Computed values

r2SCAN+rVV10 predicts that the reaction CCTBA → Co2(CO)5(C6H10)* + CO (CCTBA = dicobalt hexacarbonyl tert-butylacetylene) on non-crystalline Si$_3$N$_4$ with 4.3 surface NH$_2$ and 4.3 surface NH per square nanometer (1.16 nm² cell) (remark: one patch of a glass that a learned potential made; the reference surface relaxed to a lower form; the slab has a lower form) has a Co–N separation at the saddle point for the bond that forms of 3.04 Å, a Co–C separation at the saddle point for the bond that breaks of 2.81 Å, a lower bound on the imaginary frequency along the reaction coordinate at the transition state of 101 cm^-1 and a zero-point energy correction to the transition-state energy relative to the separated reactants of -0.06 eV.